Calculated properties

Sc$_2$PtS$_4$ (space group P-1) by r2SCAN+rVV10 -> average volume per atom 20.3 Å³/atom
FeGeTe3 (space group Cmc21), no spin by r2SCAN+rVV10 -> average volume per atom 25.0 Å³/atom
ZrMnNi (space group Amm2), (100) surface by r²SCAN -> E$_{surf}$ 1.91 J m-2
Ti4GeN2 (space group Cmcm), (131) surface by r²SCAN -> E$_{surf}$ 1.90 J m-2